First-principles data

monoclinic InAg$_2$Ni$_3$ (#5); hybrid DFT (HSE06); density of states within about 0.2 eV of the Fermi energy: 0.397 states/eV per atom